Computed values

Crystal	Symmetry	Case	Theory	Remark	Substitution energy [eV]
SrZnSb2	#129	Y_Sr defect, 1 out of 8	MS1	doubtful: it includes the strain energy of another functional's geometry	0.1
Sc3SiC	#221	Sn_Si defect, 1 out of 7	r2SCAN meta-GGA	-	-0.6
Zn3V2O8	#64	Ir_V defect, 1 out of 4	HSE06 hybrid DFT	-	8.9
Sc2TeSe	#160	I_Te defect, 1 out of 7	SevenNet-l3i5 (machine-learned potential)	-	0.9
Ca6Ge2O	#14	S_O defect, 1 out of 4	r2SCAN meta-GGA	-	2.3
SrTaNO2	I4cm	Ba substituting for Sr, 1 in 8	HSE06 hybrid DFT	doubtful: it includes the strain energy of another functional's geometry	0.3
Cu2InMnSe4	#121	Ni_Mn defect, 1 out of 4	DFT (PBEsol)	-	0.6
ZrTa2AlC2	#194	Nb_Zr defect, 1 out of 8	MS0	doubtful: it includes the strain energy of another functional's geometry	0.7
Sc4AuZn3	#123	Mg_Zn defect (site 3 of 3), 1 out of 12	DFT (PBEsol)	-	0.8
Ge2N2O	Cm	Ir substituting for Ge, 1 in 12	r2SCAN meta-GGA	-	5.0
ZnSnSb2	I-42d	Nb substituting for Sn, 1 in 8	r2SCAN+D3(BJ)	doubtful	1.7
Ni8AgCu4Sn3	#47	Mn_Ni defect (next to 2 Ag, 4 Cu, 4 Ni and 2 Sn), 1 out of 16	DFT (PBEsol)	-	0.6
ZrTi2Mo	P4/mmm	W substituting for Ti, 1 in 16	r2SCAN+D3(BJ)	-	0.0
Bi2Si3O9	P63/m	Se substituting for O (next to 2 Si), 1 in 18	DFT (PBEsol)	-	4.8
In2TiF6	#12	Cl_F defect (site 1 of 2), 1 out of 18	HSE06 hybrid DFT	doubtful: it includes the strain energy of another functional's geometry	2.4
Ba3La4O9	#146	P_O defect (site 3 of 3), 1 out of 18	r2SCAN meta-GGA	-	5.1